DFT results

[PBEsol on HSE06 geometries] SiO₂/relaxed Si₀.₅Ge₀.₅(001), model's 7 Si atoms bonded to two Si, one Ge and one O in the Si0.5Ge0.5 in a stack (remark: atoms' shifts narrowly missed their lab check; one small model of the interface; the alloy is an ordered stand-in; the frozen core made Si's shifts 12% too large in test molecules): average initial-state Si 2p core-level shift relative to the mean binding energy inside the Si₀.₅Ge₀.₅ = 0.48 eV, minimum initial-state Si 2p core-level shift relative to the mean line inside the Si₀.₅Ge₀.₅ = 0.34 eV, top of the range of initial-state Si 2p core-level shifts referenced to the average line inside the Si₀.₅Ge₀.₅ = 0.63 eV
[PBEsol on HSE06 geometries] Si₂N₂O/Si(001), model's 2 Si atoms bonded to three Si and one H in the Si in a stack (remark: atoms' shifts narrowly missed their lab check; one small model of the interface; the frozen core made Si's shifts 12% too large in test molecules): average Si 2p binding-energy shift in the initial-state approximation, referenced to the mean of the interior Si atoms = -0.02 eV, lowest initial-state Si 2p BE shift with respect to the average line position in the Si interior = -0.04 eV, maximum initial-state Si 2p CLS with respect to the Si-interior average = 0.00 eV
[PBEsol on HSE06 geometries] nitrided SiO₂/4H-SiC (polar faces), model's 4 Si atoms bonded to three O and one N in the amorphous SiO2 in a stack (remark: atoms' shifts narrowly missed their lab check; one small model of the interface; the frozen core made Si's shifts 12% too large in test molecules; includes this model's interface dipole): mean initial-state Si 2p binding-energy shift (relative to the mean line inside the 4H-SiC) = 0.87 eV, lowest initial-state Si 2p binding-energy shift (relative to the mean line inside the 4H-SiC) = 0.67 eV, highest initial-state Si 2p binding-energy shift (relative to the mean line inside the 4H-SiC) = 1.08 eV
[PBEsol on HSE06 geometries] nitrided SiO2 on Si0.75Ge0.25(110) strained to Si, model's 4 Si atoms bonded to two N and two O in the amorphous SiO2 in a stack (remark: atoms' shifts narrowly missed their lab check; one small model of the interface; the frozen core made Si's shifts 12% too large in test molecules; includes this model's interface dipole): average initial-state Si 2p core-level shift relative to the mean binding energy inside the Si₀.₇₅Ge₀.₂₅ = 1.02 eV, minimum initial-state Si 2p core-level shift relative to the mean line inside the Si₀.₇₅Ge₀.₂₅ = 0.67 eV, top of the range of initial-state Si 2p core-level shifts referenced to the average line inside the Si₀.₇₅Ge₀.₂₅ = 1.21 eV